Relaxed structures from a DFT study of ZnO (P63mc); wurtzite structure, in biaxial tension in (0001)

They can include metastable forms, forms that only their symmetry keeps from distorting, and reference structures, such as a clean host or a free molecule. Many lattices were held, and may come from another functional.

The crystal (ZnO), relaxed in r2SCAN with its biaxial tensile strain held at 0.8% and its other strains free:
{"group": "P6_3mc", "cell": {"a": 3.266, "c": 5.175}, "sites": [["O", "2b", "1/3", "2/3", 0.3804], ["Zn", "2b", "1/3", "2/3", 0.9966]]}

The crystal (ZnO), relaxed in r2SCAN with its biaxial tensile strain held at 2% and its other strains free:
{"group": "P6_3mc", "cell": {"a": 3.305, "c": 5.106}, "sites": [["O", "2b", "1/3", "2/3", 0.3839], ["Zn", "2b", "1/3", "2/3", 0.9931]]}

The crystal (ZnO), relaxed in r2SCAN with its biaxial tensile strain held at 4% and its other strains free:
{"group": "P6_3mc", "cell": {"a": 3.37, "c": 4.981}, "sites": [["O", "2b", "1/3", "2/3", 0.3898], ["Zn", "2b", "1/3", "2/3", 0.9872]]}

The crystal (ZnO), relaxed in r2SCAN with its biaxial tensile strain held at 5% and its other strains free:
{"group": "P6_3mc", "cell": {"a": 3.402, "c": 4.908}, "sites": [["O", "2b", "1/3", "2/3", 0.3934], ["Zn", "2b", "1/3", "2/3", 0.9836]]}

The crystal (ZnO), relaxed in r2SCAN with its biaxial tensile strain held at 5.5% and its other strains free:
{"group": "P6_3mc", "cell": {"a": 3.418, "c": 4.861}, "sites": [["O", "2b", "1/3", "2/3", 0.3958], ["Zn", "2b", "1/3", "2/3", 0.9812]]}

The crystal (ZnO), relaxed in r2SCAN with its biaxial tensile strain held at 8% and its other strains free:
{"group": "P6_3/mmc", "cell": {"a": 3.499, "c": 4.346}, "sites": [["O", "2c", "1/3", "2/3", 0.25], ["Zn", "2d", "1/3", "2/3", 0.75]]}

The crystal (ZnO), relaxed in r2SCAN with its biaxial tensile strain held at 7% and its other strains free:
{"group": "P6_3mc", "cell": {"a": 3.467, "c": 4.397}, "sites": [["O", "2b", "1/3", "2/3", 0.4382], ["Zn", "2b", "1/3", "2/3", 0.9388]]}

The crystal (ZnO), relaxed in r2SCAN with its biaxial tensile strain held at 6.5% and its other strains free:
{"group": "P6_3mc", "cell": {"a": 3.451, "c": 4.735}, "sites": [["O", "2b", "1/3", "2/3", 0.4028], ["Zn", "2b", "1/3", "2/3", 0.9742]]}

The crystal (ZnO), relaxed in r2SCAN with its biaxial tensile strain held at 6% and its other strains free:
{"group": "P6_3mc", "cell": {"a": 3.434, "c": 4.81}, "sites": [["O", "2b", "1/3", "2/3", 0.3985], ["Zn", "2b", "1/3", "2/3", 0.9785]]}

The crystal (ZnO), relaxed in PBEsol with its biaxial tensile strain held at 0.8% and its other strains free:
{"group": "P6_3mc", "cell": {"a": 3.257, "c": 5.174}, "sites": [["O", "2b", "1/3", "2/3", 0.3801], ["Zn", "2b", "1/3", "2/3", 0.9969]]}

The crystal (ZnO), relaxed in PBEsol with its biaxial tensile strain held at 2% and its other strains free:
{"group": "P6_3mc", "cell": {"a": 3.296, "c": 5.109}, "sites": [["O", "2b", "1/3", "2/3", 0.3833], ["Zn", "2b", "1/3", "2/3", 0.9937]]}

The crystal (ZnO), relaxed in PBEsol with its biaxial tensile strain held at 4% and its other strains free:
{"group": "P6_3mc", "cell": {"a": 3.36, "c": 4.991}, "sites": [["O", "2b", "1/3", "2/3", 0.3889], ["Zn", "2b", "1/3", "2/3", 0.9881]]}

The crystal (ZnO), relaxed in PBEsol with its biaxial tensile strain held at 6% and its other strains free:
{"group": "P6_3mc", "cell": {"a": 3.425, "c": 4.831}, "sites": [["O", "2b", "1/3", "2/3", 0.3969], ["Zn", "2b", "1/3", "2/3", 0.9801]]}

The crystal (ZnO), relaxed in PBEsol with its biaxial tensile strain held at 8% and its other strains free:
{"group": "P6_3/mmc", "cell": {"a": 3.49, "c": 4.357}, "sites": [["O", "2c", "1/3", "2/3", 0.25], ["Zn", "2d", "1/3", "2/3", 0.75]]}

The crystal (ZnO), relaxed in PBEsol with its biaxial tensile strain held at 5% and its other strains free:
{"group": "P6_3mc", "cell": {"a": 3.393, "c": 4.919}, "sites": [["O", "2b", "1/3", "2/3", 0.3924], ["Zn", "2b", "1/3", "2/3", 0.9846]]}

The crystal (ZnO), relaxed in PBEsol with its biaxial tensile strain held at 7% and its other strains free:
{"group": "P6_3mc", "cell": {"a": 3.457, "c": 4.678}, "sites": [["O", "2b", "1/3", "2/3", 0.4058], ["Zn", "2b", "1/3", "2/3", 0.9712]]}

The crystal (ZnO), relaxed in PBEsol with its biaxial tensile strain held at 6.75% and its other strains free:
{"group": "P6_3mc", "cell": {"a": 3.449, "c": 4.73}, "sites": [["O", "2b", "1/3", "2/3", 0.4026], ["Zn", "2b", "1/3", "2/3", 0.9744]]}

The crystal (ZnO), relaxed in PBEsol with its biaxial tensile strain held at 6.5% and its other strains free:
{"group": "P6_3mc", "cell": {"a": 3.441, "c": 4.767}, "sites": [["O", "2b", "1/3", "2/3", 0.4005], ["Zn", "2b", "1/3", "2/3", 0.9765]]}

The crystal (ZnO), relaxed in RPBE with its biaxial tensile strain held at 0.8% and its other strains free:
{"group": "P6_3mc", "cell": {"a": 3.346, "c": 5.319}, "sites": [["O", "2b", "1/3", "2/3", 0.3798], ["Zn", "2b", "1/3", "2/3", 0.9972]]}

The crystal (ZnO), relaxed in RPBE with its biaxial tensile strain held at 2% and its other strains free:
{"group": "P6_3mc", "cell": {"a": 3.386, "c": 5.263}, "sites": [["O", "2b", "1/3", "2/3", 0.3823], ["Zn", "2b", "1/3", "2/3", 0.9947]]}

The crystal (ZnO), relaxed in RPBE with its biaxial tensile strain held at 4% and its other strains free:
{"group": "P6_3mc", "cell": {"a": 3.453, "c": 5.162}, "sites": [["O", "2b", "1/3", "2/3", 0.3867], ["Zn", "2b", "1/3", "2/3", 0.9903]]}

The crystal (ZnO), relaxed in RPBE with its biaxial tensile strain held at 6% and its other strains free:
{"group": "P6_3mc", "cell": {"a": 3.519, "c": 5.049}, "sites": [["O", "2b", "1/3", "2/3", 0.3911], ["Zn", "2b", "1/3", "2/3", 0.9859]]}

The crystal (ZnO), relaxed in RPBE with its biaxial tensile strain held at 10% and its other strains free:
{"group": "P6_3mc", "cell": {"a": 3.652, "c": 4.369}, "sites": [["O", "2b", "1/3", "2/3", 0.4383], ["Zn", "2b", "1/3", "2/3", 0.9387]]}

The crystal (ZnO), relaxed in RPBE with its biaxial tensile strain held at 9% and its other strains free:
{"group": "P6_3mc", "cell": {"a": 3.619, "c": 4.423}, "sites": [["O", "2b", "1/3", "2/3", 0.4384], ["Zn", "2b", "1/3", "2/3", 0.9386]]}

The crystal (ZnO), relaxed in RPBE with its biaxial tensile strain held at 8.5% and its other strains free:
{"group": "P6_3mc", "cell": {"a": 3.602, "c": 4.453}, "sites": [["O", "2b", "1/3", "2/3", 0.438], ["Zn", "2b", "1/3", "2/3", 0.939]]}

The crystal (ZnO), relaxed in RPBE with its biaxial tensile strain held at 8.25% and its other strains free:
{"group": "P6_3mc", "cell": {"a": 3.594, "c": 4.829}, "sites": [["O", "2b", "1/3", "2/3", 0.4016], ["Zn", "2b", "1/3", "2/3", 0.9754]]}

The crystal (ZnO), relaxed in RPBE with its biaxial tensile strain held at 7.62% and its other strains free:
{"group": "P6_3mc", "cell": {"a": 3.573, "c": 4.911}, "sites": [["O", "2b", "1/3", "2/3", 0.3974], ["Zn", "2b", "1/3", "2/3", 0.9796]]}

The crystal (ZnO), relaxed in RPBE with its biaxial tensile strain held at 8% and its other strains free:
{"group": "P6_3mc", "cell": {"a": 3.585, "c": 4.866}, "sites": [["O", "2b", "1/3", "2/3", 0.3997], ["Zn", "2b", "1/3", "2/3", 0.9773]]}
